First-principles data

* Pt<sub>5</sub>Zn<sub>6</sub> [Immm, no. 71], neutral Pt antisite on the Zn site (12-fold site), in the zinc-rich limit, using a cell of 33 atoms: PBEsol ΔE<sub>f</sub> 2.20 eV
* Hf<sub>5</sub>Te<sub>4</sub> [I4/m, no. 87]: SOGGA DOS near E<sub>F</sub> (about ±0.4 eV) 0.535 states/eV per atom
* Sc<sub>3</sub>Cu<sub>2</sub>Zn [P4/mmm, no. 123], Sn substituting for Zn, 1 out of 4: PET-OMat-S (machine-learned potential) substitutional energy -0.50 eV
* YAgSnTe<sub>3</sub> [P2<sub>1</sub>/m, no. 11], (110)-oriented surface, thickness t = 7.6 Å: vdW-DF2 E<sub>vac</sub> − E<sub>CBM</sub> 4.23 eV
* Ti<sub>4</sub>CrPd<sub>3</sub> [P4/mmm, no. 123]: PBEsol C33 211.6 GPa, C44 69.87 GPa, Poisson's ratio (Hill) 0.376, longitudinal sound velocity v<sub>l</sub> (polycrystalline) 5.428 km/s, polycrystalline transverse sound velocity 2.420 km/s, θ<sub>D</sub> from elastic constants 331.9 K
* ThFr2I6 [#164], (0001) facet, t_film = 13.7 Å: GAM γ<sub>surf</sub> 0.05 J m⁻²
* VWMoMn [F-43m, no. 216], neutral vacancy on the Mo sublattice, 32 atoms per supercell: LDA (remark: doubtful) total magnetization of the cell 0.000 μ_B, largest local spin magnetic moment μ<sub>spin</sub> 0.001 μ_B
* In<sub>3</sub>PAs<sub>2</sub> [P-3m1, no. 164], neutral vacancy on the P sublattice, 24 atoms per supercell: r2SCAN DOS near E<sub>F</sub> (about ±0.4 eV) 0.346 states/eV per atom
* BaPdN [P4<sub>2</sub>/mmc, no. 131], Cl substituting for N, 1 out of 8: HSE06 DOS near E<sub>F</sub> (about ±0.4 eV) 0.354 states/eV per atom
* Mg2GaAlIn2O8 [Cm]: r2SCAN calculated E<sub>gap</sub> 2.50 eV
* Bi<sub>2</sub>Sb<sub>2</sub>STe<sub>5</sub> [P2/m, no. 10]: r2SCAN+D3(BJ) average volume per atom 32.4 Å³/atom
* Ti<sub>6</sub>Sn<sub>2</sub>O [P-3m1, no. 164], (0001)-oriented surface, thickness t = 18.9 Å: SOGGA DOS near E<sub>F</sub> (about ±0.2 eV) 1.145 states/eV per atom
* SrCa<sub>3</sub>Zn [Cm, no. 8]: MACE-MPA-0 (machine-learned potential) Hill shear modulus 9.22 GPa, E<sub>VRH</sub> 23.77 GPa, Poisson's ratio (Hill) 0.289, longitudinal sound velocity v<sub>l</sub> (polycrystalline) 3.592 km/s, polycrystalline transverse sound velocity 1.956 km/s, θ<sub>D</sub> from elastic constants 193.8 K
* Pt3Si [C2/m], (010) surface, 11.7 Å film: vdW-DF2 (remark: doubtful: it includes the strain energy of another functional's geometry) γ<sub>surf</sub> 0.99 J m⁻²
* langasite-type Ca<sub>3</sub>Al<sub>3</sub>Si<sub>2</sub>TaO<sub>14</sub>, Cd substituting for Al, 1 out of 9: MACE-MPA-0 (machine-learned potential) substitutional energy 6.03 eV
* In<sub>4</sub>Ga<sub>3</sub>P<sub>6</sub>As [R3m, no. 160], Sb substituting for P (site 1 of 6), 1 out of 18: r2SCAN+rVV10 substitutional energy 0.36 eV